Simulation summary

We ran harmonic transition-state theory on r²SCAN+rVV10//rev-vdW-DF2 on the reaction Ru(CH3C(CH)CHC(CH2)CH3)(EtCp)* → Ru(EtCp)* + CH3C(CH)CHC(CH2)CH3* on Ru(10-15) (remark: the same calculation in rev-vdW-DF2 missed its lab check on barriers; no saddle, as the path falls straight to the products) and found that its log₁₀ of the forward rate constant k_f (s⁻¹) at 200 °C is 2.0, its log₁₀ of the forward rate constant k_f (s⁻¹) at 300 °C is 3.9, its log₁₀ of the forward rate constant k_f (s⁻¹) at 400 °C is 5.2 and its log10 of the reverse rate constant in s⁻¹ at 300 °C, per site at unit coverages is -3.7. We ran harmonic transition-state theory on optB88-vdW//rev-vdW-DF2 on scission of surface-bound CCHCC into surface-bound CCHC and a carbon adatom on Rh(211) (remark: the same calculation in rev-vdW-DF2 missed its lab check on barriers) and found that its log₁₀ of the forward rate constant k_f (s⁻¹) at 200 °C is 3.4, its log₁₀ of the forward rate constant k_f (s⁻¹) at 300 °C is 5.2, its log₁₀ of the forward rate constant k_f (s⁻¹) at 400 °C is 6.4 and its log10 of the reverse rate constant in s⁻¹ at 300 °C, per site at unit coverages is 0.1. We ran harmonic transition-state theory on rev-vdW-DF2 on the surface step CHCCHCHCC* + O* → CCCHCHCC* + OH* on the (110) face of molybdenum (remark: this method missed its lab check on barriers) and found that its 200 °C forward rate constant per site at unit coverages, log10(k/s⁻¹) is -5.2, its 300 °C forward rate constant per site at unit coverages, log10(k/s⁻¹) is -2.0, its 400 °C forward rate constant per site at unit coverages, log10(k/s⁻¹) is 0.3 and its log10 of the reverse rate constant in s⁻¹ at 300 °C, per site at unit coverages is 8.1. We ran harmonic transition-state theory on optB88-vdW//rev-vdW-DF2 on the dissociation step *N₂ → 2 *N on the (111) facet of Al₃Sc terminated by both Al and Sc (remark: the same calculation in rev-vdW-DF2 missed its lab check on barriers) and found that its log₁₀ of the forward rate constant k_f (s⁻¹) at 200 °C is 10.9, its log₁₀ of the forward rate constant k_f (s⁻¹) at 300 °C is 11.3, its log₁₀ of the forward rate constant k_f (s⁻¹) at 400 °C is 11.7, its log10 of the reverse rate constant in s⁻¹ at 300 °C, per site at unit coverages is -3.0 and its log10 of the reactive uptake coefficient per gas-surface collision at T = 300 °C is 0.0. We ran harmonic transition-state theory on r²SCAN+rVV10//rev-vdW-DF2 on CH₃CH(C)NCHC(ads) → CH₃C(C)NCHC(ads) + H(ads) on the Ni(111) surface (remark: the same calculation in rev-vdW-DF2 missed its lab check on barriers) and found that its log₁₀ of the forward rate constant k_f (s⁻¹) at 200 °C is 9.6, its log₁₀ of the forward rate constant k_f (s⁻¹) at 300 °C is 10.2, its log₁₀ of the forward rate constant k_f (s⁻¹) at 400 °C is 10.7 and its log10 of the reverse rate constant in s⁻¹ at 300 °C, per site at unit coverages is 3.6. We ran harmonic transition-state theory on RPBE//rev-vdW-DF2 on the reaction Ti(CH3CH(CH3)O)* + H* → Ti* + CH3CH(CH3)OH* on Si-terminated C54-TiSi2(111) (remark: the saddle is only one stage's, and another may be higher; DFT didn't follow the whole path) and found that its 200 °C forward rate constant per site at unit coverages, log10(k/s⁻¹) is -7.3, its 300 °C forward rate constant per site at unit coverages, log10(k/s⁻¹) is -3.7, its 400 °C forward rate constant per site at unit coverages, log10(k/s⁻¹) is -1.3 and its log10 of the reverse rate constant in s⁻¹ at 300 °C, per site at unit coverages is 12.5. We ran harmonic transition-state theory on rev-vdW-DF2 on the dissociation step *CHCHCHC → *CHCHC + *CH on the (111) facet of Ir (remark: this method missed its lab check on barriers) and found that its log₁₀ of the forward rate constant k_f (s⁻¹) at 200 °C is 4.4, its log₁₀ of the forward rate constant k_f (s⁻¹) at 300 °C is 5.9, its log₁₀ of the forward rate constant k_f (s⁻¹) at 400 °C is 7.1 and its log10 of the reverse rate constant in s⁻¹ at 300 °C, per site at unit coverages is 3.3. We ran harmonic transition-state theory on r²SCAN+rVV10//rev-vdW-DF2 on the reaction chain-C6* → CCCCC* + C* on Ni/Si-terminated NiSi(111) (chain-C6: a chain of bare carbon atoms) (remark: the same calculation in rev-vdW-DF2 missed its lab check on barriers; the surface itself rearranges) and found that its log₁₀ of the forward rate constant k_f (s⁻¹) at 200 °C is -9.0, its log₁₀ of the forward rate constant k_f (s⁻¹) at 300 °C is -4.9, its log₁₀ of the forward rate constant k_f (s⁻¹) at 400 °C is -1.9 and its log10 of the reverse rate constant in s⁻¹ at 300 °C, per site at unit coverages is -4.3.